Relaxed structures from a DFT study of these cases:
- an O vacancy with added 2 H near the interface of orthorhombic Hf0.5Zr0.5O2(100) on amorphous SiO2
- an O vacancy near the interface of orthorhombic Hf0.5Zr0.5O2(100) on amorphous SiO2

They can include metastable forms and reference structures, such as a clean host or a free molecule. Learned potentials proposed many of the starting structures, and made any amorphous part.

A periodic cell (H2Hf25O173Si37Zr25, charge +3, net moment 1 μB), relaxed in r2SCAN:
262
Lattice="11.3069 0 0 0.0483 11.343 0 0 0 25.8547" pbc="T T T"
O 11.169 10.286 0.024
O 6.727 1.055 0.134
O 2.854 6.005 0.145
O 4.927 7.652 0.195
O 9.297 1.857 0.281
O 0.313 6.755 0.308
O 7.247 8.819 0.259
O 4.856 4.077 0.414
O 2.434 10.909 0.355
Zr 2.439 1.834 0.906
Zr 9.119 4.097 0.904
Hf 1.078 4.945 0.873
Hf 3.534 9.267 0.985
Zr 11.293 8.599 1.14
Zr 4.641 5.835 1.227
Zr 6.83 10.686 1.237
Hf 5.934 2.751 1.335
Hf 10.473 0.596 1.417
Hf 8.236 7.377 1.374
O 4.268 1.561 1.766
O 10.924 3.666 1.812
O 6.588 6.164 1.841
O 8.798 10.706 1.75
O 1.855 8.426 1.877
O 7.713 3.3 2.424
O 2.053 3.406 2.429
O 5.356 10.082 2.422
O 0.946 1.078 2.467
O 9.931 7.909 2.531
O 8.907 5.585 2.562
O 4.174 7.919 2.627
O 6.52 1.009 2.721
O 3.284 5.581 2.674
O 11.054 10.217 2.679
O 0.739 6.089 2.93
O 5.32 3.946 3.037
O 7.502 8.611 2.997
O 3.022 10.71 3.042
O 9.804 1.589 3.123
Zr 4.609 0.511 3.561
Zr 0.296 2.841 3.577
Zr 7.059 5.079 3.604
Zr 2.437 7.307 3.572
Zr 9.273 9.678 3.676
Hf 5.644 8.551 3.922
Hf 7.97 1.799 3.992
Hf 3.447 4.054 3.992
Hf 10.333 6.267 3.958
Hf 1.275 10.872 3.957
O 3.483 1.948 4.463
O 10.353 4.207 4.514
O 5.837 6.509 4.467
O 1.25 8.779 4.49
O 8.074 11.069 4.547
O 9.588 8.054 5.02
O 5.05 10.319 5.042
O 0.535 1.276 5.058
O 7.326 3.529 5.077
O 2.766 5.793 5.122
O 1.7 3.533 5.234
O 8.487 5.785 5.178
O 3.95 8.07 5.249
O 6.137 1.304 5.284
O 10.677 10.373 5.279
O 4.685 4.215 5.731
O 0.181 6.487 5.718
O 6.967 8.794 5.723
O 9.174 1.973 5.785
O 2.454 11.05 5.755
Zr 0.105 8.597 6.21
Zr 6.74 10.877 6.157
Zr 2.368 1.789 6.281
Zr 9.145 4.052 6.268
Zr 4.576 6.329 6.26
Hf 8.148 7.339 6.471
Hf 10.48 0.657 6.566
Hf 5.893 2.883 6.643
Hf 1.394 5.102 6.63
Hf 3.642 9.649 6.613
O 6.441 6.17 7.08
O 1.935 8.527 7.125
O 4.21 1.68 7.208
O 10.97 3.917 7.179
O 8.64 10.829 7.221
O 9.873 7.98 7.617
O 0.878 1.136 7.651
O 3.162 5.637 7.705
O 5.456 10.203 7.727
H 8.181 0.134 7.842
O 7.663 3.435 7.76
O 8.802 5.697 7.817
O 11.1 10.228 7.792
O 2.031 3.372 7.945
O 4.271 7.962 7.856
O 6.657 1.108 7.963
O 0.763 6.238 8.335
O 5.271 3.907 8.44
O 7.508 8.398 8.374
O 3.115 10.784 8.413
O 9.763 1.653 8.456
Zr 6.926 5.227 8.902
Zr 2.487 7.413 8.873
Zr 9.45 9.657 8.886
Zr 4.824 0.649 8.983
Zr 0.208 2.873 8.965
H 7.802 7.825 9.1
Hf 10.248 6.362 9.169
Hf 1.281 10.841 9.169
Hf 5.543 8.751 9.346
Hf 7.957 2.063 9.379
Hf 3.442 4.043 9.355
O 1.174 8.78 9.638
O 5.705 6.635 9.674
O 10.286 4.342 9.809
O 3.59 1.956 10.008
O 0.597 1.208 10.186
O 9.621 8.13 10.213
O 2.74 5.822 10.27
O 8.405 6.01 10.387
O 10.675 10.412 10.351
O 5.052 10.485 10.395
O 7.301 3.741 10.468
O 3.862 8.206 10.514
O 6.341 1.358 10.602
O 1.624 3.54 10.621
O 7.058 8.994 10.811
O 11.323 6.546 11.025
O 9.2 2.216 11.133
O 4.686 4.307 11.07
O 2.219 10.854 11.153
Zr 9.058 4.326 11.535
Zr 4.462 6.409 11.461
Zr 0.17 8.665 11.48
Zr 2.232 1.587 11.551
Hf 10.214 0.514 11.687
Hf 8.254 7.604 11.84
Zr 6.646 10.879 11.8
Hf 1.273 5.286 11.884
Hf 5.932 3.069 12.171
O 6.399 6.48 12.151
O 8.519 11.111 12.181
O 1.858 8.241 12.286
Hf 3.354 9.561 12.378
O 10.897 4.013 12.513
O 0.389 1.538 12.705
O 3.042 5.858 12.862
O 9.892 8.242 12.871
O 3.508 1.004 12.984
O 8.788 5.88 12.998
O 10.977 10.381 12.974
O 4.61 7.837 13.148
O 6.101 1.274 13.161
O 5.164 10.407 13.241
O 1.951 3.37 13.28
O 7.445 3.9 13.253
O 7.248 8.481 13.417
Si 0.343 2.954 13.474
O 4.575 3.455 13.609
Si 6.11 7.373 13.551
O 0.827 5.887 13.787
Si 4.803 0.556 13.876
Si 10.337 9.315 14.046
Si 7.822 5.25 14.182
O 2.654 9.921 14.181
Si 3.205 3.568 14.434
Si 2.299 6.173 14.36
O 6.534 6.194 14.613
O 0.307 8.716 14.802
O 11.06 2.766 14.902
O 9.181 9.628 15.12
O 2.935 4.95 15.209
O 2.563 7.506 15.197
Si 1.857 8.97 15.215
O 4.765 0.732 15.478
O 2.861 2.387 15.48
O 8.694 5.032 15.501
O 0.342 0.323 15.961
Si 11.058 1.802 16.213
Si 4.077 1.889 16.435
O 9.518 7.387 16.435
O 9.494 1.632 16.562
O 5.017 3.217 16.576
Si 9.189 8.971 16.639
O 1.76 9.59 16.712
Si 9.419 5.805 16.758
O 10.81 5.034 17.055
Si 0.522 10.542 17.156
O 0.552 2.648 17.325
O 7.473 3.102 17.313
O 7.762 9.157 17.416
O 10.428 9.725 17.377
Si 8.683 2.197 17.843
Si 6.028 3.617 17.788
O 3.633 1.435 17.918
Si 11.084 3.827 18.128
O 8.634 5.604 18.131
O 6.095 5.188 18.186
O 0.776 0.033 18.501
O 8.088 0.938 18.64
O 9.724 3.116 18.691
Si 7.061 8.932 18.9
Si 7.341 5.837 19.042
O 5.559 2.753 19.068
O 5.446 9.065 19.168
O 0.683 4.331 19.334
O 7.322 7.409 19.327
Si 4.245 1.864 19.383
O 1.272 6.913 19.674
O 7.772 9.984 19.895
Si 8.433 0.084 19.964
Si 0.296 10.963 19.977
O 0.544 9.386 20.051
O 10.052 11.261 20.122
O 4.705 0.54 20.155
O 3.288 2.677 20.421
Si 1.161 5.449 20.361
O 3.072 8.749 20.408
O 7.489 5.072 20.45
Si 1.539 8.249 20.557
Si 4.678 8.797 20.594
O 2.623 5.127 20.943
O 1.003 0.448 21.121
O 7.943 0.936 21.219
O 5.082 4.398 21.193
O 5.176 7.435 21.329
Si 3.574 3.94 21.428
O 0.16 5.529 21.639
Si 4.694 0.149 21.731
Si 6.582 4.627 21.708
O 5.073 9.924 21.698
O 1.068 7.947 22.09
O 7.189 3.267 22.307
O 3.268 0.397 22.395
Si 7.222 1.668 22.421
Si 1.698 0.647 22.541
O 5.744 1.038 22.581
Si 0.433 6.626 22.797
O 6.489 5.776 22.854
Si 5.455 7.023 22.867
O 3.4 3.696 23.034
O 1.412 2.127 23.144
O 4.074 6.691 23.642
O 10.382 6.775 23.661
O 6.168 8.223 23.725
O 1.208 10.923 23.657
O 8.108 1.383 23.762
O 1.578 6.192 23.852
Si 2.532 2.847 24.096
Si 2.798 6.928 24.627
O 3.331 1.734 24.954
Si 10.174 6.435 25.235
O 2.615 8.456 25.154
Si 5.881 8.672 25.222
Si 1.126 11.105 25.235
Si 7.931 1.884 25.252
O 1.879 3.57 25.461
O 10.673 4.772 25.485
O 7.437 3.386 25.636
O 5.205 10.095 25.628
O 0.596 1.229 25.79
O 8.635 5.885 25.803
O 9.671 7.984 25.837

A periodic cell (H2Hf25O173Si37Zr25, charge +4), relaxed in r2SCAN:
262
Lattice="11.3069 0 0 0.0483 11.343 0 0 0 25.8547" pbc="T T T"
O 11.178 10.256 0.017
O 6.728 1.023 0.142
O 2.851 5.984 0.122
O 4.933 7.625 0.168
O 7.25 8.797 0.24
O 9.295 1.836 0.294
O 0.314 6.727 0.295
O 4.842 4.044 0.428
O 2.441 10.886 0.363
Zr 2.446 1.8 0.903
Zr 9.119 4.067 0.903
Hf 1.075 4.916 0.869
Hf 3.535 9.23 0.961
Zr 11.284 8.566 1.129
Zr 4.631 5.817 1.211
Zr 6.826 10.651 1.24
Hf 5.924 2.719 1.342
Hf 10.47 0.562 1.411
Hf 8.225 7.347 1.353
O 8.797 10.679 1.747
O 4.263 1.529 1.789
O 10.923 3.642 1.82
O 6.581 6.13 1.833
O 1.849 8.41 1.868
O 7.704 3.272 2.427
O 2.045 3.358 2.44
O 5.34 10.064 2.427
O 0.938 1.036 2.471
O 9.916 7.873 2.52
O 8.903 5.552 2.554
O 4.176 7.881 2.597
O 6.526 0.97 2.731
O 3.267 5.545 2.656
O 11.043 10.177 2.678
O 0.727 6.07 2.925
O 7.487 8.603 2.964
O 9.798 1.56 3.126
O 5.307 3.906 3.053
O 3.015 10.684 3.093
Zr 2.43 7.286 3.541
Zr 4.614 0.472 3.587
Zr 0.281 2.783 3.578
Zr 7.053 5.048 3.588
Zr 9.264 9.633 3.665
Hf 10.317 6.24 3.948
Hf 5.635 8.552 3.913
Hf 7.962 1.767 3.988
Hf 3.426 4.012 3.971
Hf 1.25 10.835 3.963
O 3.477 1.909 4.5
O 10.344 4.167 4.52
O 5.824 6.486 4.463
O 1.232 8.729 4.492
O 8.115 11.051 4.572
O 9.584 8.012 5.016
O 0.498 1.22 5.077
O 7.309 3.492 5.068
O 2.748 5.763 5.11
O 5.061 10.298 5.073
O 1.673 3.492 5.238
O 8.462 5.748 5.157
O 3.924 8.05 5.215
O 6.147 1.252 5.287
O 10.67 10.317 5.28
O 4.64 4.185 5.731
O 0.164 6.431 5.728
O 6.964 8.775 5.66
O 9.151 1.933 5.831
O 2.419 11 5.784
Zr 9.132 4.026 6.221
Zr 4.568 6.292 6.198
Zr 0.098 8.552 6.207
Zr 6.86 10.856 6.22
Zr 2.32 1.732 6.267
Hf 8.102 7.323 6.47
Hf 10.367 0.528 6.609
Hf 5.847 2.828 6.601
Hf 1.392 5.066 6.608
Hf 3.659 9.624 6.575
O 6.42 6.097 7.067
O 1.952 8.475 7.12
O 4.147 1.63 7.247
O 10.952 3.904 7.226
O 8.611 10.785 7.343
O 9.876 7.867 7.597
O 0.798 1.08 7.672
O 7.619 3.421 7.713
O 3.171 5.599 7.709
O 5.457 10.18 7.742
O 8.793 5.604 7.788
O 4.325 7.926 7.804
O 11.046 10.116 7.813
O 6.535 1.175 7.891
O 2.04 3.314 7.95
O 7.488 8.314 8.246
O 0.786 6.184 8.344
O 3.081 10.748 8.434
O 5.277 3.895 8.457
O 9.744 1.609 8.581
Zr 6.925 5.2 8.848
Zr 2.525 7.389 8.827
Zr 9.195 9.448 8.781
Zr 0.213 2.821 8.931
Zr 4.817 0.53 8.952
Hf 10.254 6.224 9.093
Hf 1.203 10.781 9.119
Hf 7.908 2.014 9.195
Hf 5.685 8.641 9.211
Hf 3.455 4.026 9.313
O 1.194 8.753 9.63
O 5.718 6.606 9.671
O 10.221 4.187 9.854
O 3.757 1.931 10.067
O 9.733 7.946 10.142
O 0.531 1.147 10.229
O 6.828 0.752 10.341
O 2.74 5.786 10.277
O 8.388 5.908 10.371
O 3.856 8.152 10.42
O 10.497 10.318 10.368
O 7.302 3.564 10.537
O 7.503 9.252 10.532
O 5.061 10.293 10.508
O 1.659 3.473 10.61
O 0.036 6.42 11.007
O 4.684 4.364 11.101
O 2.215 10.869 11.129
O 9.136 2.062 11.418
Zr 4.423 6.46 11.431
Zr 0.179 8.518 11.387
Zr 2.284 1.578 11.489
Zr 9.047 4.345 11.557
Hf 8.31 7.608 11.63
Hf 10.43 0.393 11.752
Zr 6.642 10.694 11.815
Hf 1.331 5.239 11.898
H 8.392 1.741 11.958
O 6.434 6.622 12.084
O 1.889 8.198 12.218
Hf 3.348 9.561 12.287
Hf 5.853 3.331 12.355
O 10.901 3.979 12.493
O 8.572 11.278 12.64
O 0.494 1.516 12.735
O 9.85 8.268 12.795
O 6.041 1.384 12.899
O 3.094 5.861 12.908
O 8.854 5.964 12.934
O 3.47 1.161 13.01
O 7.166 8.802 13.049
O 11.049 10.327 13.018
O 4.619 7.938 13.08
O 5.116 10.514 13.237
O 1.927 3.442 13.344
O 7.414 4.096 13.351
Si 6.156 7.592 13.415
Si 0.347 2.943 13.478
H 8.587 10.989 13.571
O 0.833 5.96 13.741
Si 4.802 0.688 13.793
O 4.543 3.587 13.771
Si 10.381 9.218 14.032
O 2.606 9.955 14.078
Si 7.903 5.467 14.187
Si 2.291 6.224 14.362
Si 3.124 3.634 14.543
O 6.724 6.572 14.557
O 0.331 8.621 14.792
O 10.979 2.754 14.868
O 9.189 9.599 15.061
O 2.634 7.566 15.152
Si 1.882 9.002 15.16
O 2.816 5.009 15.296
O 4.88 0.897 15.387
O 2.853 2.409 15.544
O 8.726 5.17 15.506
O 0.349 0.36 15.929
Si 11.027 1.818 16.203
Si 4.136 1.95 16.434
O 9.571 7.45 16.478
O 9.472 1.618 16.572
O 5.013 3.317 16.593
Si 9.205 9.021 16.648
O 1.781 9.638 16.643
Si 9.463 5.87 16.802
O 10.841 5.072 17.057
Si 0.561 10.59 17.129
O 0.54 2.674 17.286
O 7.485 3.162 17.277
O 10.447 9.802 17.327
O 7.773 9.21 17.402
Si 8.669 2.237 17.841
Si 6.052 3.686 17.794
O 3.74 1.422 17.899
Si 11.098 3.849 18.121
O 6.132 5.255 18.19
O 8.673 5.643 18.162
O 0.844 0.046 18.483
O 8.04 1.01 18.656
O 9.729 3.149 18.669
Si 7.067 8.973 18.899
O 5.604 2.804 19.065
Si 7.374 5.885 19.068
O 5.449 9.069 19.153
O 0.713 4.32 19.322
O 7.374 7.46 19.33
Si 4.313 1.88 19.378
O 1.285 6.904 19.66
Si 8.444 0.129 19.949
O 7.767 10.037 19.88
Si 0.314 10.966 19.946
O 0.542 9.383 20.005
O 10.07 11.292 20.003
O 4.788 0.562 20.148
O 3.324 2.676 20.397
Si 1.179 5.443 20.355
O 3.067 8.749 20.397
O 7.502 5.102 20.464
Si 1.532 8.248 20.538
Si 4.675 8.794 20.581
O 2.635 5.116 20.944
O 0.989 0.422 21.127
O 8.017 0.951 21.243
O 5.097 4.397 21.2
O 5.181 7.43 21.306
Si 3.59 3.93 21.427
O 0.161 5.522 21.616
Si 4.724 0.152 21.719
Si 6.596 4.631 21.717
O 5.073 9.921 21.68
O 1.04 7.95 22.066
O 7.208 3.268 22.304
O 3.285 0.415 22.352
Si 7.253 1.67 22.428
Si 1.712 0.632 22.534
O 5.782 1.022 22.578
Si 0.422 6.619 22.777
Si 5.453 7.022 22.849
O 6.494 5.782 22.858
O 3.408 3.671 23.029
O 1.418 2.106 23.143
O 4.07 6.685 23.616
O 10.374 6.745 23.649
O 6.158 8.232 23.7
O 1.249 10.899 23.656
O 8.124 1.38 23.774
O 1.574 6.187 23.824
Si 2.538 2.825 24.094
Si 2.796 6.91 24.604
O 3.337 1.71 24.953
O 2.615 8.437 25.141
Si 10.172 6.403 25.223
Si 5.883 8.657 25.204
Si 1.137 11.079 25.232
Si 7.928 1.861 25.266
O 1.885 3.545 25.462
O 10.674 4.741 25.483
O 7.427 3.36 25.649
O 5.204 10.073 25.631
O 0.599 1.2 25.79
O 8.634 5.853 25.793
O 9.668 7.952 25.826

A periodic cell (H2Hf25O173Si37Zr25, charge +4), relaxed in r2SCAN:
262
Lattice="11.3069 0 0 0.0483 11.343 0 0 0 25.8547" pbc="T T T"
O 11.16 10.29 0.011
O 2.853 6.003 0.125
O 6.731 1.052 0.157
O 4.938 7.652 0.172
O 7.257 8.82 0.242
O 9.298 1.86 0.274
O 0.316 6.747 0.285
O 2.43 10.902 0.34
O 4.855 4.066 0.433
Zr 2.456 1.823 0.9
Zr 9.117 4.089 0.897
Hf 1.077 4.938 0.857
Hf 3.542 9.264 0.955
Zr 11.297 8.595 1.111
Zr 4.645 5.842 1.203
Zr 6.837 10.672 1.233
Hf 10.476 0.6 1.404
Hf 5.937 2.743 1.352
Hf 8.238 7.372 1.356
O 8.804 10.716 1.747
O 4.277 1.554 1.777
O 10.926 3.663 1.809
O 6.591 6.159 1.836
O 1.861 8.424 1.854
O 7.721 3.298 2.433
O 2.059 3.397 2.439
O 5.356 10.086 2.412
O 0.952 1.076 2.45
O 9.937 7.904 2.512
O 8.912 5.585 2.559
O 4.187 7.916 2.602
O 3.302 5.567 2.661
O 11.065 10.208 2.65
O 6.53 1.001 2.76
O 0.744 6.089 2.916
O 7.505 8.634 2.964
O 3.038 10.713 3.036
O 9.812 1.591 3.128
O 5.333 3.926 3.065
Zr 2.452 7.298 3.528
Zr 4.624 0.493 3.581
Zr 0.298 2.836 3.565
Zr 7.063 5.085 3.6
Zr 9.278 9.675 3.648
Hf 10.332 6.279 3.942
Hf 5.655 8.58 3.912
Hf 1.281 10.871 3.92
Hf 7.978 1.801 4.008
Hf 3.457 4.042 3.982
O 3.504 1.946 4.484
O 10.362 4.216 4.519
O 5.841 6.519 4.465
O 1.287 8.768 4.467
O 8.156 11.089 4.582
O 0.536 1.257 5.027
O 9.605 8.06 5.017
O 5.088 10.333 5.045
O 7.337 3.542 5.093
O 2.781 5.794 5.114
O 1.698 3.53 5.245
O 8.484 5.807 5.174
O 3.96 8.082 5.233
O 10.724 10.347 5.214
O 6.218 1.285 5.369
O 4.695 4.229 5.74
O 0.202 6.478 5.708
O 6.982 8.807 5.667
O 2.45 11.045 5.748
O 9.201 2.006 5.826
Zr 9.161 4.089 6.237
Zr 4.584 6.342 6.226
Zr 0.159 8.585 6.162
Zr 2.339 1.771 6.258
Zr 6.883 10.869 6.262
Hf 10.421 0.569 6.486
Hf 8.13 7.379 6.486
Hf 5.888 2.884 6.635
Hf 1.421 5.12 6.617
Hf 3.684 9.661 6.572
O 6.443 6.201 7.084
O 1.973 8.502 7.118
O 4.177 1.721 7.202
O 10.974 3.947 7.22
O 8.684 10.843 7.284
O 0.774 1.174 7.634
O 9.944 7.909 7.588
O 3.19 5.664 7.717
O 5.425 10.242 7.694
O 11.126 10.181 7.728
O 7.681 3.45 7.777
O 8.809 5.694 7.812
O 2.075 3.391 7.949
O 4.314 7.987 7.862
O 6.574 1.157 8.057
O 7.536 8.491 8.3
O 0.802 6.229 8.355
O 3.059 10.834 8.388
O 9.706 1.616 8.543
O 5.306 3.938 8.463
Zr 9.336 9.511 8.685
Zr 4.745 0.647 8.944
Zr 6.954 5.3 8.873
Zr 2.526 7.45 8.862
Zr 0.311 2.959 8.959
H 10.068 0.94 9.136
Hf 10.272 6.337 9.143
Hf 1.227 10.858 9.113
Hf 5.705 8.731 9.267
Hf 7.792 2.163 9.382
Hf 3.489 4.086 9.355
O 1.15 8.823 9.625
O 5.724 6.656 9.705
O 10.297 4.323 9.823
O 3.589 1.985 10.037
O 0.56 1.237 10.163
O 9.665 8.102 10.187
O 10.448 10.531 10.227
O 2.76 5.855 10.28
O 5.132 10.481 10.326
O 8.447 5.98 10.393
O 7.261 3.797 10.482
O 3.886 8.241 10.543
O 1.629 3.572 10.612
O 6.331 1.399 10.657
O 7.126 9.063 10.879
O 11.332 6.556 11.021
O 9.144 2.186 11.092
O 4.689 4.351 11.104
O 2.16 10.858 11.145
Zr 0.132 8.684 11.405
Zr 2.205 1.597 11.539
Zr 9.068 4.301 11.531
Zr 4.449 6.461 11.466
Hf 10.169 0.511 11.728
Hf 8.282 7.575 11.698
Zr 6.561 10.936 11.818
Hf 1.279 5.312 11.889
Hf 5.898 3.087 12.203
O 6.429 6.628 12.161
O 8.451 11.159 12.191
O 1.796 8.241 12.269
Hf 3.283 9.56 12.356
O 10.894 4.016 12.505
O 0.367 1.544 12.704
O 9.833 8.241 12.833
O 3.036 5.89 12.878
O 3.45 1.005 12.988
O 8.775 5.888 12.98
O 10.944 10.354 12.954
O 6.034 1.278 13.199
O 4.599 7.841 13.223
O 5.1 10.409 13.235
O 1.941 3.379 13.282
O 7.431 3.903 13.261
Si 0.337 2.963 13.475
O 7.209 8.559 13.55
O 4.553 3.467 13.633
Si 6.08 7.362 13.602
O 0.813 5.89 13.792
Si 4.729 0.552 13.896
Si 10.327 9.268 14.016
Si 7.85 5.24 14.178
O 2.599 9.914 14.17
H 7.788 8.909 14.285
Si 2.281 6.179 14.375
Si 3.181 3.573 14.455
O 6.568 6.201 14.627
O 0.264 8.708 14.824
O 11.038 2.783 14.896
O 9.079 9.491 15.06
O 2.916 4.957 15.223
O 2.529 7.512 15.218
Si 1.827 8.972 15.229
O 4.695 0.697 15.498
O 2.833 2.389 15.492
O 8.719 5.014 15.492
O 0.322 0.328 15.923
Si 11.047 1.81 16.201
Si 4.037 1.875 16.458
O 9.519 7.353 16.459
O 9.486 1.631 16.551
O 5.009 3.18 16.583
Si 9.165 8.921 16.658
O 1.722 9.604 16.716
Si 9.426 5.764 16.777
O 10.823 5.016 17.073
Si 0.486 10.568 17.14
O 0.559 2.637 17.309
O 7.467 3.065 17.336
O 10.382 9.75 17.308
O 7.724 9.121 17.386
Si 6.017 3.575 17.804
O 3.587 1.428 17.937
Si 8.691 2.173 17.856
Si 11.101 3.802 18.142
O 8.618 5.554 18.127
O 6.081 5.149 18.193
O 0.686 0.072 18.481
O 8.133 0.894 18.644
O 9.739 3.09 18.696
Si 7.039 8.9 18.895
Si 7.329 5.8 19.045
O 5.544 2.708 19.077
O 5.431 9.038 19.161
O 0.71 4.296 19.339
O 7.319 7.377 19.297
Si 4.218 1.84 19.403
O 1.274 6.887 19.654
O 7.775 9.945 19.87
Si 8.435 0.043 19.981
O 0.585 9.378 19.959
Si 0.289 10.949 19.974
O 4.67 0.506 20.158
O 10.045 11.195 20.195
O 3.278 2.662 20.444
Si 1.174 5.43 20.358
O 3.076 8.711 20.421
O 7.491 5.05 20.456
Si 1.535 8.23 20.529
Si 4.679 8.769 20.599
O 2.637 5.124 20.944
O 1.026 0.426 21.099
O 7.91 0.895 21.219
O 5.089 4.372 21.192
O 5.199 7.409 21.319
Si 3.579 3.933 21.438
O 0.163 5.514 21.626
Si 4.686 0.119 21.737
Si 6.586 4.602 21.716
O 5.084 9.898 21.695
O 1.014 7.957 22.05
O 7.195 3.24 22.307
O 3.264 0.352 22.413
Si 7.209 1.641 22.426
Si 1.698 0.631 22.533
O 5.726 1.024 22.581
Si 0.417 6.626 22.775
O 6.494 5.751 22.861
Si 5.468 7.004 22.862
O 3.404 3.699 23.044
O 1.425 2.116 23.129
O 4.082 6.686 23.631
O 10.37 6.757 23.644
O 1.184 10.917 23.645
O 6.185 8.211 23.709
O 8.09 1.356 23.769
O 1.577 6.211 23.82
Si 2.535 2.837 24.092
Si 2.8 6.927 24.605
O 3.337 1.726 24.95
O 2.622 8.456 25.134
Si 10.172 6.423 25.219
Si 5.894 8.672 25.201
Si 1.119 11.107 25.222
Si 7.925 1.878 25.254
O 1.884 3.561 25.457
O 10.673 4.761 25.477
O 7.431 3.381 25.639
O 5.215 10.094 25.611
O 0.6 1.231 25.781
O 8.635 5.876 25.795
O 9.672 7.974 25.82
